First-principles data

Compound & Symmetry & Case & Method & Formation energy per atom [eV atom⁻¹] \\
\hline
Hf$_2$Ta$_2$WRu & Pmm2, #25 & 2/2 superlattice & DFT-r2SCAN & -0.19 \\